W4SeTe7 [Cm], -1.6% uniaxial strain along [001]
functional: DFT (LDA)
calculated lowest direct band-gap energy E$_{dir}$: 0.944 eV